First-principles data

monoclinic PtSnS2Se2 (C2/m), two-dimensional structure, 2 layers by PBE+D3(BJ) → cleaving energy 0.4 J/m2
3R-MoS2 (R3m), two-dimensional structure, 3 layers by r2SCAN+rVV10 → cleaving energy 0.4 J/m2
trigonal Pt4SeS7 (P3m1), two-dimensional structure, 1 layer by r2SCAN+D3(BJ) → cleaving energy 0.4 J/m2
monoclinic SnHfS4 (C2/m), two-dimensional structure, 1 layer by PBE+D3(BJ) → cleaving energy 0.3 J/m2
monoclinic BiSb3S3Te3 (Cm), two-dimensional structure, 2 layers by SevenNet-0+D3(BJ) (machine-learned potential) → cleaving energy 0.4 J/m2
orthorhombic MoSSe (Pnma), two-dimensional structure, 3 layers by r2SCAN+D3(BJ)-ATM → cleaving energy 0.3 J/m2
monoclinic Ga2SeS (Cm), two-dimensional structure, 1 layer by PBE+D3(BJ) → cleaving energy 0.3 J/m2
rhombohedral In2ZnS4, two-dimensional structure, 1 layer by MACE-MPA-0+D3(BJ) (machine-learned potential) → cleaving energy 0.5 J/m2
orthorhombic SnO (Pmn2_1), two-dimensional structure, 1 layer by PET-OMAD-S+D3(BJ) (machine-learned potential) → cleaving energy 0.6 J/m2
monoclinic Ga3InSe4 (Cm), two-dimensional structure, 1 layer by r2SCAN+D3(BJ) → cleaving energy 0.3 J/m2
Hf2Sn2Se3S5 (Cm), sheet, 2 layers by PET-OMAD-S+D3(BJ) (machine-learned potential) → cleaving energy 0.6 J/m2
HfSTe (P3m1), sheet, 2 layers by PBE+D3(BJ) → cleaving energy 0.4 J/m2
orthorhombic Sb2Se3 (Pnma), two-dimensional structure, 2 layers by PBE+D3(BJ) → cleaving energy 0.6 J/m2
1T-TiTe2, two-dimensional structure, 2 layers by LDA → cleaving energy 0.3 J/m2
α-MgCl2 (R-3m), sheet, 1 layer by PET-MAD-S 1.6+D3(BJ) (machine-learned potential) → cleaving energy 0.2 J/m2
1T-HfSe2, two-dimensional structure, 5 layers by PBE+D3(BJ) → cleaving energy 0.5 J/m2